Calculated properties

HSE06 run on (010) Ru₃Co₂Ni₂ surface in Cm, #8, thickness t = 5.1 Å (remark: doubtful: the run may have ended in a false, metastable or unconverged electronic or spin state) finished: E_vac − E_F = 4.16 eV
PBEsol+D3(BJ) run on ordered Ba₀.₅Sr₀.₅Au₃Ga₂ in P6/mmm, #191 (remark: doubtful: it includes the strain energy of another functional's geometry) finished: enthalpy of formation = -0.47 eV/atom
MS1 run on (110) ordered Ba₀.₅Sr₀.₅Al surface in Cmcm, #63, thickness t = 13.1 Å (remark: doubtful: it includes the strain energy of another functional's geometry) finished: E_surf = 0.65 J/m²
PET-MAD-S 1.6+D3(BJ) (machine-learned potential) run on Cd₂ZnSeTe₂ in Cmc2₁, #36 (remark: without LO-TO splitting) finished: highest-frequency Γ mode without LO–TO splitting = 213 cm-1
HISS run on MgCo5Ga4 in P4/mmm, (110) surface, 8.1 Å film (remark: doubtful: it includes the strain energy of another functional's geometry) finished: E_surf = -0.56 J/m²
r²SCAN run on Rb2SrSnTe4 in I-42m finished: cell volume per atom = 39.8 Å3/atom
LDA run on (100) ScAgAs₂ surface in P4/nmm, #129, thickness t = 9.6 Å finished: electronic density of states near the Fermi level (within about 0.2 eV) = 0.342 states/eV per atom
CAM-B3LYP run on Sr₃MnN₃ in Cmcm, #63, platinum atom occupying a manganese lattice site, 1 of 4 replaced finished: net spin magnetic moment per cell = 1 μ_B, largest on-site spin moment = 1.740 μ_B
HSEsol run on BaRh2Zn in R-3m, (11-20) surface, 6.6 Å film finished: theoretical E_g = 0.00 eV
HSE06 run on (010) Pt₂GeBi surface in Pbcm, #57, thickness t = 3.6 Å finished: E_vac − E_F = 4.71 eV
MS2 run on Cd2Be4Se5S in P1 (remark: doubtful: it includes the strain energy of another functional's geometry) finished: mixing energy relative to CdBe₂S₃ and CdBe₂Se₃ in the Cc structure = 4.072 meV atom⁻¹
GAM run on Pd3Te2, (010) film, about 11 Å thick, with Se for the outermost Te finished: electronic density of states near the Fermi level (within about 0.2 eV) = 0.636 states/eV per atom
r2SCAN+rVV10 run on HfCrAlC in P6̄m2, #187 finished: electronic density of states near the Fermi level (within about 0.4 eV) = 0.357 states/eV per atom, spin polarisation in the vicinity of the Fermi level = 12.74 %, largest on-site spin moment = 2.188 μ_B
PET-MAD-S 1.6 (machine-learned potential) run on Nb₅W₄Al in P4/mmm, #123 finished: C44 = 57.46 GPa, polycrystalline Poisson's ratio ν (Hill average) = 0.336, isotropic aggregate V_P = 4.524 km/s, polycrystalline shear wave velocity = 2.247 km/s, Θ_D (elastic) = 292.1 K
MACE-MPA-0 (machine-learned potential) run on (100) Ti₂VC₃ surface in I4/mmm, #139, thickness t = 6.0 Å finished: E_surf = 3.21 J/m²
PBEsol run on (100) Cs₂MoOBr₅ surface in I4mm, #107, thickness t = 11.2 Å finished: largest on-site spin moment = 0.436 μ_B
PET-OMAD-S (machine-learned potential) run on Mg2InN in P63/mmc, (11-20) surface, 4.8 Å film finished: E_surf = 1.30 J/m²
HSE06 run on ordered Mg₀.₅Cd₀.₅S₀.₅Te₀.₅ in Pmc2₁, #26 finished: cell volume per atom = 28.9 Å3/atom
r²SCAN run on ordered Hf₀.₆Zr₀.₄S₀.₈Se₁.₂, sheet finished: VBM depth below vacuum = 6.15 eV
r²SCAN run on θ-Al₂O₃ in C2/m, #12, molybdenum atom occupying an aluminum lattice site (6-fold site), 1 of 12 replaced finished: net spin magnetic moment per cell = 3 μ_B
r²SCAN run on (100) Al₂BP₃ surface in Imm2, #44, thickness t = 5.4 Å finished: theoretical direct band gap = 0.624 eV
r²SCAN run on PtS in P4₂/m, #84, cobalt atom occupying a platinum lattice site (site 3 of 3), x_Co = 12.5% finished: net spin magnetic moment per cell = 1 μ_B, largest on-site spin moment = 1.137 μ_B
optB88-vdW run on (110) ordered Hf₀.₅Zr₀.₅Si surface in P4/mmm, #123, thickness t = 13.3 Å (remark: doubtful: it includes the strain energy of another functional's geometry) finished: E_surf = 1.22 J/m²
HSE06 run on La₂Rh₂Au in P4/mbm, #127 finished: electronic density of states near the Fermi level (within about 0.2 eV) = 0.496 states/eV per atom